formula	system	method	remark	result
amorphous indium gallium zinc oxide with an atomic ratio of In:Ga:Zn = 3:2:1	In atom (bonded to 6 O; 2.71 Å from the defect) at interstitial H (charge -1; as a hydroxyl; nearest metals Ga at 2.4 Å, In at 2.7 Å, Ga at 2.8 Å, Ga at 3.0 Å and Ga at 3.0 Å)	HSE06 on r2SCAN geometries	such values missed their lab check, which had only other elements; a learned potential made the glass; metals trap two of the electrons, and in HSE06 such forms are almost never as stable as charge +1	quadrupole coupling C_Q of ¹¹⁵In -248 MHz
amorphous indium gallium zinc oxide with an atomic ratio of In:Ga:Zn = 2:1:2	In atom (bonded to 5 O at 2.06 to 2.23 Å), defect-free, quenched sample 6	r2SCAN with semicore states	such values missed their lab check, which had only other elements; a learned potential made the glass	quadrupole coupling C_Q of ¹¹⁵In -268 MHz
amorphous In-Ga-O with In:Ga = 3:1	In atom (bonded to 5 O; 3.82 Å from the defect) at an O vacancy (charge 0; the missing O was bonded to 4 In; nearest metals In at 1.7 Å, In at 2.2 Å, In at 2.4 Å, In at 2.8 Å and In at 3.3 Å)	HSE06 on r2SCAN geometries	such values missed their lab check, which had only other elements; a learned potential made the glass; it may ionize in a larger cell	quadrupole coupling C_Q of ¹¹⁵In 382 MHz
amorphous In-Ga-O with In:Ga = 1:2	In atom (bonded to 6 O; to 5 O without the defect; 2.84 Å from the defect) at interstitial H (charge -1; as a hydroxyl; nearest metals Ga at 2.3 Å, In at 2.5 Å, In at 2.5 Å, In at 2.8 Å and Ga at 3.1 Å)	HSE06 on r2SCAN geometries	such values missed their lab check, which had only other elements; a learned potential made the glass; metals trap two of the electrons, and in HSE06 such forms are almost never as stable as charge +1; includes a lasting rearrangement of the glass	quadrupole coupling C_Q of ¹¹⁵In 73 MHz
amorphous In-Zn-O with In:Zn = 2:1	In atom (bonded to 6 O at 2.07 to 2.45 Å), defect-free, quenched sample 3	LAK on r2SCAN geometries	such values missed their lab check, which had only other elements; a learned potential made the glass; the sign means little, as η is near 1	quadrupole coupling C_Q of ¹¹⁵In -203 MHz
amorphous In-Zn-O with In:Zn = 5:1	In atom (bonded to 6 O; 3.62 Å from the defect) at an O vacancy with one H 2.1 Å away (charge -1; as H on metal; the missing O was bonded to 3 In; the metals nearest to the vacant site are In at 1.7 Å, In at 1.8 Å, In at 2.2 Å, In at 3.6 Å and In at 3.9 Å)	HSE06 on r2SCAN geometries	such values missed their lab check, which had only other elements; a learned potential made the glass; the structure isn't a minimum in HSE06; metals trap two of the electrons, and in HSE06 such forms are almost never as stable as charge +1; the sign means little, as η is near 1	quadrupole coupling C_Q of ¹¹⁵In -232 MHz
amorphous In-Ga oxide (In:Ga = 1:1)	In atom (bonded to 5 O at 2.03 to 2.23 Å), defect-free, quenched sample 5	r2SCAN with semicore states	such values missed their lab check, which had only other elements; a learned potential made the glass	quadrupole coupling C_Q of ¹¹⁵In -134 MHz
amorphous In-Ga-Zn oxide (In:Ga:Zn = 3:1:1)	In atom (bonded to 5 O; 3.48 Å from the defect) at an O vacancy holding two H (charge 0; as two H on metals; the missing O was bonded to 2 In and 1 Ga; nearest metals In at 1.8 Å, Ga at 2.0 Å, In at 2.9 Å, Zn at 3.1 Å and In at 3.3 Å)	r2SCAN meta-GGA	such values missed their lab check, which had only other elements; a learned potential made the glass; includes a lasting rearrangement of the glass	quadrupole coupling C_Q of ¹¹⁵In -208 MHz; field-gradient asymmetry η 0.72
amorphous indium gallium zinc oxide with an atomic ratio of In:Ga:Zn = 5:1:3	In atom (bonded to 5 O; 3.99 Å from the defect) at interstitial H (charge -1; as H on metal; nearest metals In at 2.0 Å, In at 2.0 Å, Zn at 2.6 Å, Zn at 3.0 Å and Ga at 3.2 Å)	LAK on r2SCAN geometries	such values missed their lab check, which had only other elements; a learned potential made the glass; usually not the lowest form at this charge; the sign means little, as η is near 1	quadrupole coupling C_Q of ¹¹⁵In 108 MHz
amorphous In-Ga-Zn oxide (In:Ga:Zn = 2:3:1)	In atom (with a share of the trapped electrons; neighbours O at 2.17, 2.17, 2.18 and 2.34 Å; nearest metal In at 2.80 Å; 4.26 Å from the defect) at an O vacancy holding one H (charge -1; as H on metal; the missing O was bonded to 3 In and 1 Ga; nearest metals Ga at 2.0 Å, In at 2.3 Å, In at 2.3 Å, In at 2.4 Å and Ga at 2.8 Å)	r2SCAN meta-GGA	such values missed their lab check, which had only other elements; a learned potential made the glass; it may ionize in a larger cell; metals trap two of the electrons, and in HSE06 such forms are almost never as stable as charge +1; includes a lasting rearrangement of the glass	quadrupole coupling C_Q of ¹¹⁵In -210 MHz; field-gradient asymmetry η 0.66
amorphous indium gallium zinc oxide with an atomic ratio of In:Ga:Zn = 10:1:1	In atom (bonded to 5 O; 2.58 Å from the defect) at interstitial H (charge +1; as a hydroxyl; nearest metals In at 2.6 Å, In at 2.6 Å, Zn at 2.7 Å, In at 2.8 Å and In at 3.3 Å)	r2SCAN meta-GGA	such values missed their lab check, which had only other elements; a learned potential made the glass	quadrupole coupling C_Q of ¹¹⁵In 246 MHz; field-gradient asymmetry η 0.40
amorphous indium gallium zinc oxide with an atomic ratio of In:Ga:Zn = 5:1:6	In atom (bonded to 6 O; 3.31 Å from the defect) at an O vacancy with one H 2.6 Å away (charge -1; as H on metal; the missing O was bonded to 2 In and 2 Zn; the metals nearest to the vacant site are In at 1.6 Å, In at 1.9 Å, Zn at 2.6 Å, Zn at 2.7 Å and Zn at 2.9 Å)	HSE06 on r2SCAN geometries	such values missed their lab check, which had only other elements; a learned potential made the glass; it may ionize in a larger cell; metals trap two of the electrons, and in HSE06 such forms are almost never as stable as charge +1; the sign means little, as η is near 1	quadrupole coupling C_Q of ¹¹⁵In -130 MHz
amorphous In-Zn-O with In:Zn = 1:2	In atom (bonded to 5 O and 1 H; to 6 O without the defect; 2.04 Å from the defect) at an O vacancy holding one H (charge -1; as H on metal; the missing O was bonded to 3 In and 1 Zn; nearest metals In at 2.2 Å, In at 2.2 Å, Zn at 2.3 Å, In at 2.3 Å and In at 3.1 Å)	LAK on r2SCAN geometries	such values missed their lab check, which had only other elements; a learned potential made the glass; it may ionize in a larger cell; metals trap two of the electrons, and in HSE06 such forms are almost never as stable as charge +1	quadrupole coupling C_Q of ¹¹⁵In -280 MHz
amorphous In-Ga oxide (In:Ga = 2:1)	In atom (bonded to 6 O; to 5 O without the defect; 3.85 Å from the defect) at an O vacancy (charge 0; the missing O was bonded to 2 In and 2 Ga; nearest metals In at 1.7 Å, Ga at 1.7 Å, In at 2.1 Å, Ga at 2.9 Å and Ga at 3.6 Å)	LAK on r2SCAN geometries	such values missed their lab check, which had only other elements; a learned potential made the glass; includes a lasting rearrangement of the glass	quadrupole coupling C_Q of ¹¹⁵In 105 MHz
amorphous In-Zn-O with In:Zn = 1:1	In atom (bonded to 5 O; to 6 O without the defect; 2.22 Å from the defect) at an O vacancy (charge +2; the missing O was bonded to 2 In and 2 Zn; nearest metals In at 2.1 Å, In at 2.2 Å, Zn at 2.4 Å, Zn at 2.7 Å and Zn at 3.3 Å)	LAK on r2SCAN geometries	such values missed their lab check, which had only other elements; a learned potential made the glass	quadrupole coupling C_Q of ¹¹⁵In 209 MHz
amorphous indium gallium zinc oxide with an atomic ratio of In:Ga:Zn = 2:1:3	In atom (with a share of the trapped electrons; neighbours O at 2.12, 2.28, 2.34, 2.38 and 2.43 Å; nearest metal Zn at 2.77 Å; 2.74 Å from the defect) at interstitial H (charge -1; as a hydroxyl; nearest metals Zn at 2.5 Å, In at 2.5 Å, Zn at 2.5 Å, Zn at 2.6 Å and In at 2.7 Å)	HSE06 on r2SCAN geometries	such values missed their lab check, which had only other elements; a learned potential made the glass; it may ionize in a larger cell; metals trap two of the electrons, and in HSE06 such forms are almost never as stable as charge +1	quadrupole coupling C_Q of ¹¹⁵In -358 MHz; field-gradient asymmetry η 0.42